NbYSr2O6 in C2/m, No. 12 by r²SCAN → average QTAIM charge of Sr 1.62 e, average QTAIM charge of Y 2.21 e, average QTAIM charge of Nb 2.88 e, average QTAIM charge of O -1.39 e
Zn6Au6Hf in P6/mmm, No. 191 by r²SCAN → average QTAIM charge of Hf 1.90 e, average QTAIM charge of Au -0.74 e, average QTAIM charge of Zn 0.42 e
In2Pd4Zr3 in P-3m1, No. 164 by r²SCAN → average QTAIM charge of Zr 1.45 e, average QTAIM charge of Pd -1.10 e, average QTAIM charge of In 0.02 e
C6H7Br4NTi in P2_1/c, No. 14 by r2SCAN+rVV10 → average QTAIM charge of N -1.39 e, average QTAIM charge of H 0.08 e, average QTAIM charge of Ti 1.93 e, average QTAIM charge of C 0.16 e, average QTAIM charge of Br -0.51 e
CoSr2O4 in Pmmn, No. 59 by r2SCAN+U → average QTAIM charge of Sr 1.60 e, average QTAIM charge of Co 1.74 e, average QTAIM charge of O -1.23 e
Li4TeO5 in P-1 by r²SCAN → average QTAIM charge of Li 0.90 e, average QTAIM charge of Te 3.38 e, average QTAIM charge of O -1.40 e
ordered ZrBr0.5Cl1.5 in P-6m2, No. 187 by r2SCAN+rVV10 → average QTAIM charge of Zr 1.42 e, average QTAIM charge of Br -0.66 e, average QTAIM charge of Cl -0.73 e
Co3Ge in P63/mmc by r²SCAN → average QTAIM charge of Co 0.02 e, average QTAIM charge of Ge -0.06 e
Ca2Zn3In in Cm by r²SCAN → average QTAIM charge of Ca 1.36 e, average QTAIM charge of Zn -0.63 e, average QTAIM charge of In -0.83 e
ZrCu4Se4 in I-42m, No. 121 by r²SCAN → average QTAIM charge of Cu 0.35 e, average QTAIM charge of Zr 1.76 e, average QTAIM charge of Se -0.79 e
Co10V2Y in Immm, No. 71 by r²SCAN → average QTAIM charge of Y 1.66 e, average QTAIM charge of V 0.84 e, average QTAIM charge of Co -0.33 e
PuLi2NaCl8 in P-1, No. 2 by r2SCAN+U → average QTAIM charge of Na 0.89 e, average QTAIM charge of Li 0.90 e, average QTAIM charge of Pu 2.31 e, average QTAIM charge of Cl -0.63 e
orthorhombic perovskite NbEuO3 by r²SCAN → average QTAIM charge of Eu 1.63 e, average QTAIM charge of Nb 2.44 e, average QTAIM charge of O -1.36 e
Ni2Rb2PoO6 in C2/m, No. 12 by r2SCAN+U → average QTAIM charge of Rb 0.86 e, average QTAIM charge of Ni 1.31 e, average QTAIM charge of Po 2.87 e, average QTAIM charge of O -1.20 e
CdAuLa in P-62m, No. 189 by r²SCAN → average QTAIM charge of La 1.51 e, average QTAIM charge of Au -1.36 e, average QTAIM charge of Cd -0.15 e
InAu2Ca8 in C2/m, No. 12 by r²SCAN → average QTAIM charge of Ca 1.18 e, average QTAIM charge of Au -3.22 e, average QTAIM charge of In -3.01 e
PdNiCl6 in P-31c, No. 163 by r2SCAN+U+rVV10 → average QTAIM charge of Ni 1.16 e, average QTAIM charge of Pd 1.03 e, average QTAIM charge of Cl -0.37 e
Pa2MnNa2Se6 in C2/m, No. 12 by r2SCAN+rVV10 → average QTAIM charge of Na 0.86 e, average QTAIM charge of Mn 1.20 e, average QTAIM charge of Pa 2.10 e, average QTAIM charge of Se -1.19 e
Cs2Pb(CO3)2 in R-3m by r²SCAN → average QTAIM charge of Cs 0.88 e, average QTAIM charge of Pb 1.56 e, average QTAIM charge of C 2.32 e, average QTAIM charge of O -1.33 e
Ti8C3ON3 in R-3m, No. 166 by r²SCAN → average QTAIM charge of Ti 1.62 e, average QTAIM charge of C -2.02 e, average QTAIM charge of O -1.43 e, average QTAIM charge of N -1.83 e
Hf6IrSn in R-3 by r²SCAN → average QTAIM charge of Hf 0.73 e, average QTAIM charge of Ir -2.89 e, average QTAIM charge of Sn -1.49 e
Sn5Ti3S12 in Pm, No. 6 by r2SCAN+rVV10 → average QTAIM charge of Ti 1.87 e, average QTAIM charge of Sn 1.23 e, average QTAIM charge of S -0.98 e
PuCsSiS4 in P-1, No. 2 by r2SCAN+rVV10 → average QTAIM charge of Cs 0.84 e, average QTAIM charge of Pu 1.87 e, average QTAIM charge of Si 2.70 e, average QTAIM charge of S -1.35 e
CuNdSrS3 in Pnma, No. 62 by r²SCAN → average QTAIM charge of Sr 1.56 e, average QTAIM charge of Nd 1.93 e, average QTAIM charge of Cu 0.40 e, average QTAIM charge of S -1.29 e
Mn3Cr3B4 in Amm2, No. 38 by r²SCAN → average QTAIM charge of Cr 0.78 e, average QTAIM charge of Mn 0.46 e, average QTAIM charge of B -0.93 e
Ta2PdSe2S4 in C2/m by r2SCAN+rVV10 → average QTAIM charge of Pd 0.21 e, average QTAIM charge of Ta 2.04 e, average QTAIM charge of Se -0.55 e, average QTAIM charge of S -0.80 e
YCaKBr6 in P-31c, No. 163 by r2SCAN+rVV10 → average QTAIM charge of K 0.86 e, average QTAIM charge of Ca 1.56 e, average QTAIM charge of Y 2.10 e, average QTAIM charge of Br -0.75 e
Ga4Ir3Ni in I4/mmm, No. 139 by r²SCAN → average QTAIM charge of Ni -0.04 e, average QTAIM charge of Ir -1.00 e, average QTAIM charge of Ga 0.76 e
GaRh4La2Sb3 in P-4m2, No. 115 by r²SCAN → average QTAIM charge of La 1.59 e, average QTAIM charge of Rh -0.85 e, average QTAIM charge of Ga 0.24 e, average QTAIM charge of Sb 0.00 e
MgRh3B in P63/mmc by r²SCAN → average QTAIM charge of Mg 1.61 e, average QTAIM charge of Rh -0.63 e, average QTAIM charge of B 0.29 e
RhKRb2H6 in Fm-3m, No. 225 by r²SCAN → average QTAIM charge of Rb 0.79 e, average QTAIM charge of K 0.80 e, average QTAIM charge of Rh 0.20 e, average QTAIM charge of H -0.43 e
CrV2Ti in P4/mmm, No. 123 by r²SCAN → average QTAIM charge of Ti 0.67 e, average QTAIM charge of V -0.06 e, average QTAIM charge of Cr -0.56 e